DFT results

## tetragonal MnK2I5 (space group I4mm, No. 107)
HSE06 results
sizes of the largest moments within atomic spheres (Mn): 4.28 μB

## triclinic HgAgLi2F8 (space group P-1, No. 2)
HSE06 results
sizes of the largest moments within atomic spheres (Hg): 0.35 μB
sizes of the largest moments within atomic spheres (F): 0.16 μB

## monoclinic ScNi2Na3O6 (space group C2/m, No. 12)
HSE06 results
sizes of the largest moments within atomic spheres (Ni): 0.93 μB
sizes of the largest moments within atomic spheres (O): 0.12 μB

## tetragonal Mn3O2F4 (space group P4_2/mnm, No. 136)
HSE06 results
sizes of the largest moments within atomic spheres (Mn): 4.27 μB

## triclinic MgMnVP2O8F2 (space group P1, No. 1)
HSE06 results
sizes of the largest moments within atomic spheres (Mn): 3.34 μB
sizes of the largest moments within atomic spheres (V): 1.46 μB

## CuTiTaS4 (space group Imma)
HSE06 results
sizes of the largest moments within atomic spheres (Ti): 0.75 μB

## tetragonal TaCrCa2O6 (space group I4/m, No. 87)
HSE06 results
sizes of the largest moments within atomic spheres (Cr): 2.40 μB

## monoclinic YRb3F7 (space group Cm, No. 8)
HSE06 results
sizes of the largest moments within atomic spheres (F): 0.48 μB

## C8H4Cl12CuN6 (space group P-1)
HSE06 results
sizes of the largest moments within atomic spheres (Cu): 0.70 μB

## triclinic HfFeF6 (space group P-1, No. 2)
HSE06 results
sizes of the largest moments within atomic spheres (Fe): 3.49 μB

## FeGa2VO6 (space group C2/c)
HSE06 results
sizes of the largest moments within atomic spheres (Fe): 3.49 μB
sizes of the largest moments within atomic spheres (V): 0.80 μB

## tetragonal NiCu2AsS4 (space group I-42m, No. 121)
HSE06 results
sizes of the largest moments within atomic spheres (Ni): 0.91 μB

## orthorhombic Ce4O3Cl4 (space group Pmm2, No. 25)
HSE06 results
sizes of the largest moments within atomic spheres (Ce): 0.95 μB

## K2NiSnO4 (space group C2)
HSE06 results
sizes of the largest moments within atomic spheres (Ni): 1.66 μB

## tetragonal VTaBa2O6 (space group I4/mmm, No. 139)
HSE06 results
sizes of the largest moments within atomic spheres (V): 1.53 μB

## monoclinic MoCeBO6 (space group P2_1/c, No. 14)
HSE06 results
sizes of the largest moments within atomic spheres (Ce): 0.95 μB

## orthorhombic YYbS3 (space group Cmcm, No. 63)
HSE06 results
sizes of the largest moments within atomic spheres (Yb): 0.97 μB

## Ca3Cu3(AsO4)4 (space group P21/c)
HSE06 results
sizes of the largest moments within atomic spheres (Cu): 0.76 μB

## triclinic VCaP2O7 (space group P-1, No. 2)
HSE06 results
sizes of the largest moments within atomic spheres (V): 2.31 μB

## Li3Fe2(PO4)2F2 (space group P-1)
HSE06 results
sizes of the largest moments within atomic spheres (Fe): 4.08 μB

## rhombohedral BaMo2P3O12 (space group R-3c, No. 167)
HSE06 results
sizes of the largest moments within atomic spheres (Mo): 1.43 μB

## rhombohedral CrYbF6 (space group R-3, No. 148)
HSE06 results
sizes of the largest moments within atomic spheres (Cr): 2.43 μB
sizes of the largest moments within atomic spheres (Yb): 0.99 μB

## orthorhombic TaFeO4 (space group Cmm2, No. 35)
HSE06 results
sizes of the largest moments within atomic spheres (Fe): 4.05 μB
experiment: TaFeO4 (P42/mnm): ordered moment 2.96 μB (for Fe, 77 K)

## monoclinic WNb3Se8 (space group Cm, No. 8)
HSE06 results
sizes of the largest moments within atomic spheres (Nb): 0.56 μB
sizes of the largest moments within atomic spheres (W): 0.24 μB